Relaxed structures from a DFT study of the reaction C4H9S* + H2 → BuSH + H* at a full inhibitor layer of butanethiol (bound by BuSH + OH* → C4H9S* + H2O; 5.7 per nm²) on wurtzite CoO(0001) with 5.7 bridging OH per nm² (a model of cobalt's native oxide)

They can include metastable forms and reference structures, such as a clean host or a free molecule. Learned potentials proposed many of the starting structures, and made any amorphous part.

A slab (C32Co48H80O48S8), relaxed in r2SCAN+rVV10 with the first 40 atoms held:
216
Lattice="12.7368 0 0 -6.3684 11.0304 0 0 0 30" pbc="T T F"
H 1.754 0.906 6
H 8.122 0.905 6.001
H 0.161 3.662 6
H 6.529 3.664 6.001
H -1.429 6.42 6.001
H 4.937 6.42 6
H -3.023 9.176 6.001
H 3.343 9.177 6.001
O 1.616 0.841 6.953
O 7.983 0.842 6.953
O 4.662 0.851 7.036
O 11.029 0.853 7.035
O 0.023 3.599 6.952
O 3.07 3.609 7.035
O 6.391 3.6 6.953
O 9.437 3.61 7.036
O -1.568 6.356 6.953
O 1.477 6.366 7.035
O 4.799 6.357 6.953
O 7.845 6.368 7.035
O -3.161 9.113 6.953
O -0.115 9.124 7.035
O 3.206 9.114 6.953
O 6.253 9.125 7.036
Co -0.131 1.685 7.573
Co 6.237 1.686 7.574
Co -1.722 4.443 7.574
Co 4.645 4.444 7.575
Co -3.314 7.199 7.574
Co 3.053 7.201 7.575
Co -4.906 9.958 7.574
Co 1.461 9.959 7.574
Co 3.227 1.888 7.74
Co 9.595 1.89 7.74
Co 1.635 4.645 7.739
Co 8.002 4.647 7.74
Co 0.044 7.403 7.741
Co 6.411 7.405 7.74
Co -1.549 10.16 7.74
Co 4.818 10.162 7.739
O -0.093 1.847 9.527
O 6.276 1.848 9.528
O -1.641 4.588 9.546
O 4.727 4.588 9.546
O -3.233 7.347 9.547
O 3.135 7.348 9.546
O -4.747 10.133 9.523
O 1.621 10.134 9.524
O 3.151 1.807 9.688
O 9.519 1.807 9.688
O 1.619 4.585 9.67
O 7.988 4.586 9.67
O -0.135 7.338 9.658
O 6.232 7.338 9.657
O -1.658 10.088 9.684
O 4.711 10.088 9.684
Co 1.49 0.933 10.204
Co 7.859 0.933 10.205
Co -0.039 3.687 10.181
Co 6.33 3.688 10.181
Co 1.515 6.462 10.208
Co 7.882 6.462 10.207
Co 0.011 9.214 10.183
Co 6.379 9.214 10.182
Co 4.749 0.9 10.347
Co 11.117 0.9 10.348
Co -1.705 6.389 10.315
Co 4.662 6.39 10.315
Co -3.246 9.148 10.316
Co 3.123 9.148 10.317
Co 3.188 3.647 10.35
Co 9.557 3.647 10.351
O 1.375 1.006 12.141
O 7.744 1.007 12.142
O 0.159 3.759 12.096
O 6.528 3.76 12.096
O 1.336 6.547 12.133
O 7.704 6.547 12.132
O 0.137 9.3 12.094
O 6.505 9.3 12.093
O 4.706 0.828 12.313
O 11.075 0.827 12.313
O 3.2 3.587 12.313
O 9.568 3.587 12.313
O -1.686 6.314 12.28
O 4.683 6.314 12.28
O -3.189 9.047 12.291
O 3.179 9.047 12.292
Co 1.676 4.746 12.816
Co 8.044 4.744 12.819
Co -0.208 7.491 12.838
Co 6.161 7.491 12.838
Co -4.69 10.215 12.829
Co 1.679 10.216 12.829
Co 3.038 1.719 12.93
Co 9.406 1.719 12.931
Co -0.156 1.954 12.874
Co 6.213 1.955 12.873
Co -1.504 4.455 12.927
Co 4.864 4.455 12.927
Co -3.359 7.189 12.921
Co 3.011 7.189 12.924
Co -1.552 9.978 12.91
Co 4.817 9.977 12.91
S 2.723 0.169 14.716
S 9.093 0.17 14.716
S -0.634 3.278 14.699
S 5.733 3.278 14.7
S 2.701 5.675 14.714
S 9.066 5.674 14.714
S -0.676 8.806 14.679
S 5.694 8.805 14.679
H 0.482 0.393 15.615
H 6.853 0.394 15.616
H 0.472 5.942 15.617
H 6.836 5.94 15.616
H 3.6 2.859 15.729
H 9.971 2.863 15.734
H -2.798 8.398 15.729
H 3.572 8.397 15.73
C 1.466 0.744 15.936
C 7.836 0.748 15.936
H 1.458 1.836 15.921
H 7.827 1.84 15.916
C 1.46 6.285 15.932
C 7.825 6.28 15.933
H 1.465 7.377 15.908
H 7.832 7.372 15.914
C -1.761 8.264 16.043
C 4.609 8.263 16.044
C 4.636 2.737 16.056
C 11.007 2.739 16.058
H 4.817 1.671 16.215
H 11.187 1.672 16.218
H -1.587 7.195 16.193
H 4.783 7.194 16.193
H -1.718 4.593 17.122
H 4.642 4.59 17.122
H -1.728 10.11 17.121
H 4.643 10.108 17.122
C 1.803 0.223 17.321
C 8.175 0.232 17.321
C -1.458 3.546 17.314
C 4.903 3.543 17.313
H 1.751 4.671 17.314
H 8.11 4.662 17.311
C 1.797 5.767 17.318
C 8.16 5.757 17.318
C -1.471 9.06 17.303
C 4.899 9.058 17.303
H -4.61 10.158 17.315
H 1.767 10.166 17.319
H -0.385 3.527 17.535
H 5.976 3.525 17.537
H -0.395 9.034 17.51
H 5.975 9.031 17.512
H 2.837 0.49 17.566
H 9.208 0.503 17.566
H 2.832 6.033 17.562
H 9.196 6.019 17.563
H -0.157 0.461 18.176
H 6.215 0.466 18.175
H -0.162 6.012 18.17
H 6.202 6.007 18.169
H 0.871 1.871 18.34
H 7.239 1.879 18.337
H 3.05 3.063 18.299
H 9.427 3.072 18.305
H 0.87 7.418 18.336
H 7.24 7.408 18.344
H -3.311 8.584 18.313
H 3.057 8.581 18.311
C 0.87 0.776 18.392
C 7.24 0.784 18.391
C 0.865 6.323 18.388
C 7.23 6.313 18.39
C 4.124 3.023 18.515
C 10.502 3.03 18.519
C -2.235 8.537 18.513
C 4.133 8.536 18.513
H 4.365 1.964 18.668
H 10.741 1.97 18.673
H -1.997 7.476 18.658
H 4.372 7.476 18.66
H -2.12 4.878 19.645
H 4.234 4.869 19.645
H 4.261 10.378 19.649
H -2.102 10.377 19.652
C 1.269 0.334 19.793
C 7.639 0.345 19.793
C -1.922 3.812 19.786
C 4.433 3.803 19.785
H 7.678 4.77 19.847
C 1.259 5.88 19.79
C 7.621 5.86 19.789
C -1.904 9.31 19.782
C 4.46 9.311 19.781
H 1.321 4.79 19.854
H -5.033 10.275 19.857
H 1.339 10.286 19.859
H -0.847 9.201 20.037
H 5.517 9.204 20.039
H 2.248 0.738 20.062
H 8.618 0.75 20.062
H -0.868 3.707 20.055
H 5.486 3.699 20.057
H 2.24 6.279 20.061
H 8.602 6.254 20.064
H 0.549 0.67 20.543
H 6.919 0.681 20.542
H 0.54 6.219 20.538
H 6.901 6.197 20.539
H 3.832 3.461 20.629
H 10.216 3.472 20.633
H -2.493 8.964 20.634
H 3.87 8.966 20.633
